Zr(0001) with an YB$_{2}$(10-11) overlayer; r²SCAN+rVV10; work of separation per unit area: 3.12 J m⁻²; minimum atom–atom distance between film and substrate: 2.45 Å; work function of YB$_{2}$ minus that of Zr: -1.04 eV
KDyS$_{2}$(10-14) on a RbTmS$_{2}$(10-14) substrate; r²SCAN+rVV10 with HSE06 band edges (remark: 4f levels left out); valence band offset of KDyS$_{2}$ with respect to RbTmS$_{2}$: -0.106 eV; conduction band offset of KDyS$_{2}$ with respect to RbTmS$_{2}$: -0.127 eV
VFeSb(100) with a Cu(100) overlayer; r²SCAN+rVV10; minimum atom–atom distance between film and substrate: 2.37 Å; interface dipole: 0.773 eV
Sc$_{2}$Te$_{3}$(001) with a Ba$_{2}$ZnAs$_{2}$(010) overlayer; r²SCAN+rVV10; work of separation per unit area: 0.622 J m⁻²; minimum atom–atom distance between film and substrate: 2.68 Å; interface dipole: -1.87 eV
Ba$_{2}$HfS$_{4}$(001) with a TaO$_{2}$(100) overlayer; r²SCAN+rVV10; minimum atom–atom distance between film and substrate: 2.40 Å; interface dipole: 1.92 eV
I41/amd YSi2(001) on F-43m GaSb(100); r²SCAN+rVV10; minimum atom–atom distance between film and substrate: 2.51 Å
Bi$_{2}$Te$_{2}$Se/GaSe heterobilayer; r²SCAN+rVV10 with HSE06 band edges (remark: this method failed a lab check: barrier for holes); valence band offset of GaSe with respect to Bi$_{2}$Te$_{2}$Se: -0.707 eV
Pm-3m YAg(110) on P2/c YTaO4(001); r²SCAN+rVV10; minimum atom–atom distance between film and substrate: 2.14 Å; interface dipole: -0.205 eV
film of Zr$_{3}$Y on a-HfO$_{2}$; r2SCAN (remark: a learned potential made the glass; this method failed a lab check: effective work function on HfO₂); WF_eff: 3.38 eV
film of GaRu on a-HfO$_{2}$; r2SCAN (remark: a learned potential made the glass); vacuum work function of the separated metal slab: 4.32 eV; work of separation with slabs frozen at the interface geometry: 1.19 J m⁻²
C2/c LaNbO4(22-1) on R-3m YOF(01-12), fit 2; r²SCAN+rVV10; work of separation per unit area: 1.94 J m⁻²; minimum atom–atom distance between film and substrate: 2.27 Å; interface dipole: 0.439 eV
Mg(OH)$_{2}$/Mo$_{0.75}$W$_{0.25}$Se$_{2}$ heterobilayer; r²SCAN+rVV10 with HSE06 band edges (remark: this method failed a lab check: barrier for holes); valence band offset of Mo$_{0.75}$W$_{0.25}$Se$_{2}$ with respect to Mg(OH)$_{2}$: 0.108 eV
Pb$_{2}$ZrTiO$_{6}$(110) [perovskite (100)] on a CaZrO$_{3}$(010) substrate; r²SCAN+rVV10 with HSE06 band edges; valence band offset of Pb$_{2}$ZrTiO$_{6}$ with respect to CaZrO$_{3}$: 1.15 eV
Rh7Ir [Fm-3m]; r2SCAN; bulk modulus B: 296 GPa
ordered Ba$_{0.5}$Sr$_{0.5}$Pb$_{3}$ (10-11) [R-3m, No. 166]; r2SCAN; surface formation energy: 0.38 J m⁻²
BiInO$_{3}$(100) with an In(101) overlayer; r²SCAN+rVV10; minimum atom–atom distance between film and substrate: 2.16 Å; interface dipole: -0.270 eV